Simulation summary

hafnium oxide [Pca2₁, No. 29], Mg_Hf-Sc_Hf complex by HSE06 hybrid DFT (remark: the host may rearrange around Mg_Hf–Sc_Hf(+1); the host may rearrange around Mg_Hf(+1); the host may rearrange around Sc_Hf(+1)) → association energy (Fermi level at the host's own trapped hole's level, energy cost of separating the pair) 0.50 eV
SrMgF4 [Cmcm], (100) surface, ending in SrMgF4 over SrMgF4 by r2SCAN meta-GGA → energy of occupied surface states above the valence band maximum 0.41 eV, lowest empty surface level below the bottom of the conduction band 0.51 eV, directionally averaged tensile surface stress 0.8 N/m
CuIr₂O₆ [P4₂/mnm, No. 136], (101)-oriented surface, O termination above O and Ir by r2SCAN meta-GGA → vacuum work function 7.04 eV
RuSeS [P213], (100) surface, ending in SeS over Ru, from the bulk band edges by r2SCAN meta-GGA → CBM depth below vacuum 4.73 eV
BaMo₄O₈(PO₄)₂ [I4̄2m, No. 121], Hᵢ, at the allowed chemical potentials that minimize its formation energy by r2SCAN with HSE06 band edges → charge-state +1 formation energy (E_F at the VB maximum) -0.52 eV, charge-state 0 formation energy (E_F at the VB maximum) 1.55 eV, charge-state -1 formation energy (E_F at the VB maximum) 4.44 eV
MoMn₂B₄ [Immm, No. 71], (001)-oriented surface, Mn termination above B by r2SCAN meta-GGA → surface relaxation Δz of the outer Mn atoms (relative to the slab center, outward positive) 0.05 Å
Ba₂CuF₆ [Cmce, No. 64], (110)-oriented surface, F termination above Ba, from the bulk band edges by r2SCAN meta-GGA → CBM depth below vacuum 3.52 eV
corundum (alumina), v_Al by PBE0 (remark: the host may rearrange around v_Al(+1); v_Al can rearrange into a lower defect) → (+1/0) defect level above the top of the valence band 1.48 eV
Li2CaGeO4 [I-42m], interstitial H, in the growth that favours it most by r2SCAN with HSE06 band edges → formation energy with the Fermi level at midgap 1.56 eV
RuB2 [Pmmn], neutral Ru vacancy, Ru-rich by r2SCAN meta-GGA → ΔE_f 3.89 eV
4H-silicon carbide, Be_Si-Mg_Si complex by HSE06 hybrid DFT (remark: Be_Si–Mg_Si(-4) may not be converged) → (−3/−4) defect level above the top of the valence band 2.63 eV, (−3/−4) defect level below the bottom of the conduction band 0.51 eV
Cu4SiP8 [I41/a], As on P's site, site 16f at 0.09 0.14 0.37, in the growth that favours it most by r2SCAN with HSE06 band edges → formation energy with the Fermi level at midgap 0.14 eV